Calculated properties

| formula | space group | method | remark | energy of mixing from PbSnBeSe3 and CdSnBeSe3 in the P21/m structure [meV/atom] |
|---|---|---|---|---|
| CdPbSn2Be2Se6 | Pm | HSE06 hybrid DFT | doubtful: it includes the strain energy of another functional's geometry | 2.822 |